| Crystal | System | Functional | Harmonic vibrational frequency of mode 1 of 3 (ascending order) [cm-1] | Harmonic vibrational frequency of mode 2 of 3 (ascending order) [cm-1] | Harmonic vibrational frequency of mode 3 of 3 (ascending order) [cm-1] |
|---|---|---|---|---|---|
| gaseous V(SH) | name: (sulfanyl)vanadium | ωB97X-D3(BJ) | 384 | 512 | 2718 |